Formula & Symmetry & System & Theory & Remark & Result \\
\hline
NbMo3S7Se & Pm & -3% biaxial strain in the (001) plane & GFN1-xTB (tight binding) & doubtful: it relaxed to a cell whose proportions differ from the given one's by over 8% & volume 16.6 Å³ per atom \\
tetragonal BaPbZr$_{2}$O$_{6}$ & #123 & [110] axis strained uniaxially by -3% & DFT (LDA) & - & volume 14.0 Å³ per atom \\
trigonal ordered GaP$_{0.5}$Sb$_{0.5}$ & #156 & - & LDA (VWN) & - & density of states at the Fermi level 0.067 states/eV per atom \\
monoclinic PtNi$_{3}$Pb$_{2}$Si$_{2}$ & #6 & - & DFT-PBE & - & volume 16.6 Å³ per atom \\
rhombohedral CuBiF$_{4}$ & #166 & at 10 GPa & DFT-r2SCAN & - & change in volume -10.26 % \\
rhombohedral alumina & #160 & +2.4% strain along the [0001] axis, no transverse cell relaxation & DFT (LDA) & - & energy relative to the unstrained cell 6.260 meV/atom; uniaxial stress, positive in tension 9.341 GPa \\
monoclinic ZrPtS$_{4}$ & #12 & -1.5% isotropic strain within the (100) plane & PET-OMat-S+D3(BJ) (machine-learned potential) & - & volume 19.8 Å³ per atom \\
monoclinic HfZr$_{2}$SiO$_{8}$ & #12 & [100] axis strained uniaxially by -1% & DFT-PBEsol & without LO-TO splitting & highest zone-center phonon 811 cm⁻¹ \\